We ran ωB97M-V//ωB97X-D3(BJ) on gaseous GaMe(nPr)⁻ (anion of: methyl(propyl)gallium) and found that its ground-state multiplicity is 1. When the gas-phase dissociative ionization e⁻ + HfCl4(NHMe2) → HfCl4 + HNMe2⁺ + 2 e⁻ is calculated with B2GP-PLYP-D3(BJ)//ωB97X-D3(BJ) (remark: not checked against measurements), the 0 K thermochemical threshold energy is 9.39 eV. When Pd2Si (space group P-62m) ((11-20) top surface, current along [0001], single crystal with fully diffuse surfaces) is calculated with r²SCAN + a Boltzmann size-effect model (remark: not checked against measurements; its bulk resistivity comes from a calculation that missed its lab check; the phonons aren't converged), the thin-film resistivity at 295 K and 5 nm thickness is 31.5 μΩ-cm, the thin-film resistivity at 295 K and 10 nm thickness is 24.9 μΩ-cm and the thin-film resistivity at 295 K and 20 nm thickness is 21.4 μΩ-cm. When gaseous Ir(OAc)2 (name: bis(acetato)iridium) is calculated with binary-encounter-Bethe (BEB) theory on Hartree-Fock orbitals with an ωB97M-V threshold (remark: not checked against measurements; Hartree-Fock's electronic state may differ from DFT's), the 70 eV total electron ionisation (EI) cross-section is 18.4 Å², the 100 eV total electron ionisation (EI) cross-section is 18.7 Å², the 200 eV total electron ionisation (EI) cross-section is 15.8 Å², the 500 eV total electron ionisation (EI) cross-section is 9.77 Å² and the 1000 eV total electron ionisation (EI) cross-section is 6.05 Å². When a Zn atom (bonded to 4 O; 4.00 Å from the defect) at an O vacancy holding one H (charge -1; as H on metal; the missing O was bonded to 1 In, 1 Ga and 2 Zn; nearest metals Ga at 1.9 Å, Zn at 2.4 Å, Zn at 2.5 Å, In at 2.9 Å and Ga at 3.4 Å) in InGaZnO<sub>4</sub> (amorphous, quench rate = 270 K/ps) is calculated with HSE06 on r²SCAN geometries (remark: such values missed their lab check; a learned potential made the glass; it may ionize in a larger cell; metals trap two of the electrons, and in HSE06 such forms are almost never as stable as charge +1), the C_Q (e²qQ/h) of ⁶⁷Zn is -29.1 MHz. We ran r²SCAN+rVV10 on the reaction N-BCl2* + N2H4 → N-BCl(NHNH2)* + HCl (co-reactant's ligand exchange; following N-H* + BCl3 → N-BCl2* + HCl; the grafted B is bonded to one NH of the surface) on (0001) surface of β-Si<sub>3</sub>N<sub>4</sub> covered by 6.0 NH<sub>2</sub> and 6.0 NH per nm² (lateral cell area of 1.50 nm²) and found that its Bader charge of reacting B (TS) is 2.22 e, its Bader charge of reacting Cl (TS) is -0.77 e, its Bader charge of reacting N (TS) is -1.04 e and its Bader charge of reacting H (TS) is 0.49 e. We ran ωB97M-V/C-PCM//B3LYP-D4 on Si–O bond scission by water in the aqueous phase for silicon oxynitride modeled as the Si(NH<sub>2</sub>)<sub>2</sub>(OH)-OSiH<sub>3</sub> cluster (associative pathway in pure water, 3 extra explicit H2O) (remark: this method missed its lab check; the change with temperature is unreliable; probably overstates the barrier, as another protonated group would leave first) and found that its per-bond log10 TST rate (rate in s⁻¹) in water alone at T = 80 °C is 0.8 and its per-bond log10 TST rate (rate in s⁻¹) in water alone at T = 160 °C is 1.4. When Mo(C6H6)2 adsorbed on methylated amorphous SiO<sub>2</sub> with 2.8 × 10¹⁴ Si-CH<sub>3</sub>/cm² and 1.4 × 10¹⁴ OH/cm² (SiOCH model) (slab cell with a surface area of 1.45 nm²) is calculated with transition-state theory on rev-vdW-DF2//r²SCAN+rVV10 (remark: not checked against measurements; a structure isn't fully relaxed; one patch of a glass that a learned potential made; the slab may have a lower form), the Arrhenius activation energy of molecular desorption at 250 °C is 0.54 eV, the common logarithm of k<sub>des</sub> in s⁻¹ for the molecularly adsorbed species leaving intact at 150 °C is 10.2, the common logarithm of k<sub>des</sub> in s⁻¹ for the molecularly adsorbed species leaving intact at 250 °C is 11.4, the common logarithm of k<sub>des</sub> in s⁻¹ for the molecularly adsorbed species leaving intact at 350 °C is 12.2 and the common logarithm of k<sub>des</sub> in s⁻¹ for the molecularly adsorbed species leaving intact at 450 °C is 12.8.